Simulation summary

Crystal  System  Method  Remark  Quadrupole coupling C_Q of ¹⁷O [MHz]
amorphous phase of InGaZnO₄ (270 K/ps quench)  O atom (bonded to 1 In, 1 Ga and 1 Zn; 3.07 Å from the defect) at interstitial H (charge -1; as H on metal; nearest metals Zn at 1.6 Å, Zn at 1.8 Å, In at 2.7 Å, Zn at 3.2 Å and Zn at 3.6 Å)  HSE06 on r2SCAN geometries  such values missed their lab check; a learned potential made the glass; the structure isn't a minimum in HSE06; usually not the lowest form at this charge  4.48